Computed values

melt-quenched amorphous ZrLaON (31.6 at.% Zr, 2.7 at.% La, 62.4 at.% O and 3.3 at.% N) was studied in r2SCAN with HSE06's shift (remark: a learned potential made the glass), where its computed Tauc gap energy ET equals 4.29 eV and its n at 633 nm equals 2.220.
Within r²SCAN, melt-quenched amorphous SiLaON (33 at.% Si, 2.5 at.% La, 54.2 at.% O and 10.3 at.% N) (remark: a learned potential made the glass) is found to have an energy of formation per atom of -2.618 eV atom⁻¹.
Within r²SCAN, melt-quenched amorphous AlSiON (20.7 at.% Al, 20.7 at.% Si, 31.1 at.% O and 27.6 at.% N) (remark: a learned potential made the glass) is found to have a static dielectric constant ε0 of 8.51.
melt-quenched amorphous germanium gallium zinc tungsten oxide (Ga/(Ge+Ga+Zn+W) = 0.25, Zn/(Ge+Ga+Zn+W) = 0.25, W/(Ge+Ga+Zn+W) = 0.2) was studied in r2SCAN+rVV10 (remark: a learned potential made the glass), where its gravimetric density equals 5.213 g/cm^3, its tensile modulus equals 61.5 GPa, its mean cationic coordination number ⟨CN⟩ equals 4.49, its bond length averaged over all bonds equals 1.867 Å and its ΔE_form equals -1.89 eV atom⁻¹.
Within r2SCAN with HSE06's shift, melt-quenched amorphous Te-Si (24 at.% Si, balance Te) (remark: a learned potential made the glass; this method failed a lab check: Tauc gap, between like materials) is found to have a computed Tauc gap energy ET of 0.957 eV.
melt-quenched amorphous HfSiON (32.7 at.% Hf, 5.8 at.% Si, 30.8 at.% O and 30.8 at.% N) was studied in r²SCAN (remark: a learned potential made the glass), where its static dielectric constant ε0 equals 21.8.
melt-quenched amorphous Sb-S-Se-As (31 at.% S, 22 at.% Se and 7 at.% As, balance Sb) was studied in r²SCAN (remark: a learned potential made the glass), where its static dielectric constant ε0 equals 21.7.
Within r2SCAN with HSE06's shift, amorphous Hf48Sr22Al20Ba10 oxide (remark: a learned potential made the glass) is found to have a computed Tauc gap energy ET of 5.51 eV and a n at 633 nm of 1.877.
Within r2SCAN with HSE06's shift, melt-quenched amorphous Se-S-Ga-Si (28 at.% S, 25 at.% Ga and 11 at.% Si, balance Se) (remark: a learned potential made the glass) is found to have a n at 1550 nm of 2.269.
amorphous In50Si30W20 oxide was studied in r2SCAN+rVV10 (remark: a learned potential made the glass), where its gravimetric density equals 5.523 g/cm^3, its tensile modulus equals 70.2 GPa, its mean cationic coordination number ⟨CN⟩ equals 5.05, its bond length averaged over all bonds equals 1.965 Å and its ΔE_form equals -2.25 eV atom⁻¹.
Within r2SCAN with HSE06's shift, melt-quenched amorphous Se-Ga-As-In (28 at.% Ga, 22 at.% As and 5 at.% In, balance Se) (remark: a learned potential made the glass) is found to have a n at 1550 nm of 2.888.
Within r2SCAN with HSE06's shift, melt-quenched amorphous Se-In-Si (20 at.% In and 14 at.% Si, balance Se) (remark: a learned potential made the glass) is found to have a n at 1550 nm of 2.478.
Within r2SCAN with HSE06's shift, melt-quenched amorphous silicon aluminum boron oxide (Al/(Si+Al+B) = 0.23, B/(Si+Al+B) = 0.11) (remark: a learned potential made the glass) is found to have a computed Tauc gap energy ET of 7.13 eV and a n at 633 nm of 1.496.
Within r2SCAN with HSE06's shift, melt-quenched amorphous lanthanum hafnium tantalum oxide (Hf/(La+Hf+Ta) = 0.38, Ta/(La+Hf+Ta) = 0.22) (remark: a learned potential made the glass) is found to have a computed Tauc gap energy ET of 5.22 eV and a n at 633 nm of 2.086.
melt-quenched amorphous SiCN (atomic ratio Si:C:N = 20:65:15, ρ = 3.135 g/cm³) was studied in r2SCAN+rVV10 (remark: a learned potential made the glass), where its tensile modulus equals 403 GPa, its average CN equals 3.56, its bond length averaged over all bonds equals 1.627 Å, its ΔE_form equals 0.199 eV atom⁻¹ and its pressure equals 14 GPa.
melt-quenched amorphous SiBON (35.1 at.% Si, 7.2 at.% B, 11 at.% O and 46.7 at.% N) was studied in r2SCAN+rVV10 (remark: a learned potential made the glass), where its gravimetric density equals 2.905 g/cm^3, its tensile modulus equals 223 GPa, its mean cationic coordination number ⟨CN⟩ equals 3.87, its bond length averaged over all bonds equals 1.689 Å and its ΔE_form equals -1.34 eV atom⁻¹.
melt-quenched amorphous Ge-S-Si-Te (31 at.% S, 19 at.% Si and 19 at.% Te, balance Ge) was studied in r2SCAN+rVV10 (remark: a learned potential made the glass), where its gravimetric density equals 3.688 g/cm^3, its tensile modulus equals 26.9 GPa, its average CN equals 2.98, its bond length averaged over all bonds equals 2.399 Å and its ΔE_form equals -0.195 eV atom⁻¹.
amorphous Co41Fe40B19 was studied in r²SCAN (remark: a learned potential made the glass), where its gravimetric density equals 7.855 g/cm^3, its average CN equals 12.3, its bond length averaged over all bonds equals 2.453 Å and its ΔE_form equals 0.00992 eV atom⁻¹.
melt-quenched amorphous SiLaON (30.7 at.% Si, 11.4 at.% La, 16.8 at.% O and 41.1 at.% N) was studied in r²SCAN (remark: a learned potential made the glass), where its static dielectric constant ε0 equals 13.6.
Within r2SCAN with HSE06's shift, melt-quenched amorphous Se-Te-Ge (29 at.% Te and 26 at.% Ge, balance Se) (remark: a learned potential made the glass; this method failed a lab check: Tauc gap, between like materials) is found to have a computed Tauc gap energy ET of 1.04 eV.
melt-quenched amorphous titanium hafnium zirconium oxide (Ti0.39Hf0.37Zr0.24O2) was studied in r²SCAN (remark: a learned potential made the glass), where its static dielectric constant ε0 equals 20.8.
amorphous Zr54Ca46 was studied in r²SCAN (remark: a learned potential made the glass), where its gravimetric density equals 3.508 g/cm^3, its average CN equals 12.0, its bond length averaged over all bonds equals 3.521 Å and its ΔE_form equals 0.223 eV atom⁻¹.
Within r2SCAN+rVV10, melt-quenched amorphous SiC (atomic ratio Si:C = 5:95, ρ = 3.284 g/cm³) (remark: a learned potential made the glass) is found to have a tensile modulus of 745 GPa, an average CN of 3.93, a bond length averaged over all bonds of 1.583 Å, a ΔE_form of 0.596 eV atom⁻¹ and a pressure of 8.1 GPa.
amorphous La50Ti50 oxide was studied in r2SCAN with HSE06's shift (remark: a learned potential made the glass), where its computed Tauc gap energy ET equals 4.60 eV and its n at 633 nm equals 2.149.
melt-quenched amorphous Se-As (43 at.% As, balance Se) was studied in r2SCAN with HSE06's shift (remark: a learned potential made the glass), where its n at 1550 nm equals 2.896.
Within r²SCAN, melt-quenched amorphous silicon tantalum oxide (Ta/(Si+Ta) = 0.36) (remark: a learned potential made the glass) is found to have an energy of formation per atom of -2.923 eV atom⁻¹.
Within r²SCAN, melt-quenched amorphous SiBCN (atomic ratio Si:B:C:N = 22:36:24:18, ρ = 2.424 g/cm³) (remark: a learned potential made the glass) is found to have a static dielectric constant ε0 of 11.2.
amorphous Si75Zr25 oxynitride with 25% N was studied in r²SCAN (remark: a learned potential made the glass), where its static dielectric constant ε0 equals 7.61.
Within r2SCAN+rVV10, melt-quenched amorphous silicon calcium boron oxide (Ca/(Si+Ca+B) = 0.29, B/(Si+Ca+B) = 0.21) (remark: a learned potential made the glass) is found to have a gravimetric density of 2.461 g/cm^3, a tensile modulus of 51.4 GPa, a mean cationic coordination number ⟨CN⟩ of 4.39, a bond length averaged over all bonds of 1.894 Å and a ΔE_form of -3.01 eV atom⁻¹.
Within r2SCAN with HSE06's shift, melt-quenched amorphous SiAlON (25 at.% Si, 16 at.% Al, 29.5 at.% O and 29.5 at.% N) (remark: a learned potential made the glass) is found to have a computed Tauc gap energy ET of 5.10 eV and a n at 633 nm of 1.814.
melt-quenched amorphous SiAlON (23.6 at.% Si, 15.7 at.% Al, 40.7 at.% O and 20 at.% N) was studied in r²SCAN (remark: a learned potential made the glass), where its static dielectric constant ε0 equals 7.04.
Within r2SCAN with HSE06's shift, melt-quenched amorphous Ge-S-Se-Si (34 at.% S, 24 at.% Se and 8 at.% Si, balance Ge) (remark: a learned potential made the glass; this method failed a lab check: Tauc gap, between like materials) is found to have a computed Tauc gap energy ET of 1.60 eV.